Crystal	Symmetry	Case	Method	Remark	Result
Ti2W3CN4	P3m1	ε_biax = -0.5% in the (0001) plane	DFT (PBEsol)	-	density of states within about 0.2 eV of the Fermi level 0.388 states/eV per atom; energy relative to the unstrained cell 1.364 meV/atom; mean in-plane stress, positive in tension -4.134 GPa
CoPt2Ni2Si4	P3m1	uniaxial strain ∥ [0001]: -1%	DFT (PBEsol)	-	density of states within about 0.2 eV of the Fermi level 0.481 states/eV per atom; energy relative to the unstrained cell 0.851 meV/atom; uniaxial stress, positive in tension -1.818 GPa
LiNiGa2	Fm-3m	-	DFT (PBEsol)	-	density of states within about 0.2 eV of the Fermi level 0.242 states/eV per atom; mean Fermi velocity 9.755 10⁵ m/s; shear modulus (Hill average) 53.92 GPa; Young's modulus (Hill average) 138.2 GPa; elastic constant C11 137.9 GPa; elastic constant C12 89.10 GPa
BaFeO3	Pm-3m	shear strain of +2.25% between the [001] and [110] directions	DFT-LDA	-	density of states within about 0.2 eV of the Fermi level 0.243 states/eV per atom; spin polarisation near the Fermi level -28.63 %; largest spin moment on one atom 2.694 μB; energy relative to the unstrained cell 2.355 meV/atom; shear stress 2.917 GPa
AuSbAsCl	R3m	-	TPSS	-	density of states within about 0.2 eV of the Fermi level 0.649 states/eV per atom; mean Fermi velocity 4.929 10⁵ m/s
LiCuF2	P4/mmm	-	r2SCAN+D3(BJ)	doubtful	density of states within about 0.2 eV of the Fermi level 0.104 states/eV per atom
PtAg	P6_3/mmc	in the unit cell of CoAg	DFT-LDA	doubtful	density of states within about 0.2 eV of the Fermi level 0.334 states/eV per atom
NaInHf2Se6	Amm2	at 4 GPa	DFT (PBEsol)	doubtful	density of states within about 0.2 eV of the Fermi level 0.167 states/eV per atom
Ni4GeSi3	R3	+3% biaxial strain in the (0001) plane	DFT (PBE)	doubtful	density of states within about 0.2 eV of the Fermi level 0.366 states/eV per atom
HfZrWSe6	P3m1	-	rev-vdW-DF2	-	density of states within about 0.2 eV of the Fermi level 0.265 states/eV per atom
RbWN2F	P4/mmm	-	DFT (PBEsol)	-	density of states within about 0.2 eV of the Fermi level 0.331 states/eV per atom
delta-WN	P-6m2	at 8 GPa	DFT (PBEsol)	-	density of states within about 0.2 eV of the Fermi level 0.495 states/eV per atom; mean Fermi velocity 7.294 10⁵ m/s